First-principles data

Within rev-vdW-DF2, atomic Al adsorbed on Al/Sc-terminated Al3Sc(111) precovered with 16.4 Al per nm² (slab cell with a surface area of 1.16 nm²) (remark: this method missed its lab check on clean surfaces; the surface itself rearranges; the layer rearranges into a lower form than its reference; an adsorbed state may be short-lived) is found to have a formation energy relative to Al(s) of 0.34 eV and an E$_{ads}$ − E$_{ads}$(clean surface), positive if weaker of 0.29 eV. Within harmonic transition-state theory on RPBE//rev-vdW-DF2, CHCHCHCCH(a) → CHCCHCHC(a) + H(a) on the Cu(111) facet is found to have a log10 of the forward rate constant in s⁻¹ at 200 °C of 1.8, a log10 of the forward rate constant in s⁻¹ at 300 °C of 3.8, a log10 of the forward rate constant in s⁻¹ at 400 °C of 5.1 and a log10 of the reverse rate constant in s⁻¹ at 300 °C, per site at unit coverages of 7.7. A Ga atom (bonded to 5 O; 3.93 Å from the defect) at an O vacancy holding one H (charge +1; as H on metal; the missing O was bonded to 2 In, 1 Ga and 1 Zn; nearest metals Ga at 1.7 Å, In at 2.1 Å, In at 2.6 Å, Zn at 2.6 Å and Ga at 3.7 Å) in a-In–Ga–Zn–O with cation ratio In:Ga:Zn = 1:3:2 was studied in DFT (r2SCAN) (remark: such values missed their lab check; a learned potential made the glass), where its ⁷¹Ga quadrupole coupling constant (C_Q) equals -14.1 MHz and its η$_{Q}$ equals 0.61. A Ga-vacancy complex in alpha-titanium in P6$_{3}$/mmc, #194 (in the lowest-energy configuration along its migration path) was studied in DFT (r2SCAN) (remark: a rival form or path lies close; the same calculation in PBEsol missed its lab check), where its Ω$_{rel}$ equals -9.4 Å^3. Si-site Al in sinoite (disilicon dinitride oxide) (charge +1, spin 1, about C1 symmetry, nucleus: N with 2 Si at 1.69 to 1.71 Å and 1 Al at 1.79 Å, 2.9 Å from the atom with the most spin) was studied in PBEsol on HSE06 geometries, where its isotropic part of the nitrogen-14 hyperfine tensor equals 2.42 MHz, its dipolar hyperfine coupling T of ¹⁴N (A∥ = A$_{iso}$ + 2T) equals 2.24 MHz, its ¹⁴N quadrupole coupling constant e²qQ/h equals -0.89 MHz and its Voronoi atomic spin population ρ equals 0.101 electrons. gaseous SiF3(OAc) (name: (acetato)trifluorosilane) was studied in r2SCAN-D4//ωB97X-D3(BJ) (remark: not checked against measurements), where its ionisation energy (vertical) equals 11.05 eV, its adiabatic ionization potential equals 10.45 eV, its EA_adiab equals 0.48 eV and its anion vertical detachment energy equals 2.36 eV. Within B2GP-PLYP-D3(BJ)//ωB97X-D3(BJ), the gas-phase dissociative ionization e⁻ + W(CO)5(NCMe) → W(CO)5 + MeCN⁺ + 2 e⁻ (NCMe: acetonitrile) (remark: not checked against measurements) is found to have a thermochemical onset at 0 K of 13.71 eV. Within r2SCAN + Boltzmann transport with a constant mean free path, LuPt$_{2}$Si in Pnma, #62 (r2SCAN-relaxed structure, c < b < a) (remark: this method missed its lab check) is found to have an ordinary R$_{H}$ at 295 K (H ∥ a, low-field limit, negative if electron-like) of -2.63 ×10⁻¹⁰ m³/C, an ordinary Hall coefficient R$_{0}$ at 295 K in a weak field parallel to b (negative for electron-like carriers) of -6.27 ×10⁻¹⁰ m³/C, a weak-field ordinary Hall constant at 295 K for a c-axis field (positive if hole-like) of -2.01 ×10⁻¹⁰ m³/C and an ordinary ⟨R$_{H}$⟩ (295 K, B → 0, orientation average) of -3.64 ×10⁻¹⁰ m³/C. Within BEEF-vdW on rev-vdW-DF2 geometries, an ordered monolayer of the thiol C12H26S (R-SH → RS* + H*, R = dodecyl, H* on a surface anion) on bare rutile SnO2(110) (remark: not checked against measurements; sensitive to the slab's thickness; a small difference, which magnifies errors; at one density or more, the slab's gap closes, so charge may pass between its sides) is found to have a differential reaction energy per molecule from 3.11 to 4.66 molecules/nm² (negative = favorable) of 0.0 eV. Ge on Al's site next to interstitial H in alpha-Al2O3 in R-3c (charge -1, spin 1/2, about C3 symmetry) was studied in hybrid DFT (HSE06), where its total aluminum spin population equals 0.01 electrons, its total germanium spin population equals 0.47 electrons, its total hydrogen spin population equals 0.06 electrons and its total oxygen spin population equals 0.46 electrons. Within rev-vdW-DF2, decomposition of surface-bound SiHF to SiF* and H* on Ru/Si-terminated CsCl-type RuSi (110) (remark: not checked against measurements) is found to have a surface reaction energy ΔE, each adsorbate in its own cell of 0.00 eV. Al-site Zn in ruthenium aluminide in Pm-3m, #221 was studied in DFT (r2SCAN), where its relaxation volume V$_{rel}$ calculated with a supercell of 216 lattice sites equals 0.2 Å^3, its minimum interatomic distance between the defect atom and Ru equals 2.58 angstrom and its Bader net charge of the zinc atom forming the defect equals 0.30 e. Within scalar-relativistic Hartree-Fock, an isolated pair of neutral C and Hg atoms (lowest electronic state found, head-on collision, by centre-of-mass energy) (remark: not checked against measurements) is found to have a r$_{min}$ at 1 eV of 1.847 angstrom, a r$_{min}$ at 3 eV of 1.656 angstrom, a r$_{min}$ at 10 eV of 1.399 angstrom, a r$_{min}$ at 30 eV of 1.143 angstrom, a r$_{min}$ at 100 eV of 0.878 angstrom and a r$_{min}$ at 300 eV of 0.667 angstrom. A Ga atom (bonded to 4 O at 1.80 to 1.93 Å) (the lower in coupling of 2 such) in a-In–Ga–Zn–O with cation ratio In:Ga:Zn = 2:1:1 (pristine, quenched model 6) was studied in DFT (r2SCAN) (remark: such values missed their lab check; a learned potential made the glass), where its ⁷¹Ga quadrupole coupling constant (C_Q) equals 24.3 MHz and its η$_{Q}$ equals 0.75. Ca and Ti co-doped wurtzite AlN (8.33% and 8.33% of cation sites, respectively) (single-domain (0001) epitaxial film, -2% biaxial strain, alloy modeled by one Al$_{40}$Ca$_{4}$Ti$_{4}$N$_{48}$ SQS) was studied in r2SCAN+rVV10 (remark: not checked against measurements), where its stiffness tensor element c$_{11}$ equals 365 GPa, its stiffness tensor element c$_{12}$ equals 162 GPa, its stiffness tensor element c$_{13}$ equals 122 GPa, its stiffness tensor element c$_{33}$ equals 347 GPa and its stiffness tensor element c$_{44}$ equals 92 GPa. An ordered alloy with sulfur at a site fraction x = 1/8 on the nitrogen sublattice of aluminum nitride in P6$_{3}$mc, #186 (wurtzite, charge-neutral Al$_{8}$N$_{7}$S supercell, space group P3m1, uniaxial tension along [0001], other stress components relaxed) was studied in DFT (r2SCAN) (remark: not checked against measurements; run without spin, though a magnetic state lies lower at the highest stress; earlier instabilities weren't tested), where its ideal strength in tension (first peak of the true stress vs. strain curve) equals 30.8 GPa, its engineering tensile strain at peak stress equals 12.5 % and its relative change in ideal tensile strength (ITS) compared with the undoped material equals -28.0 %.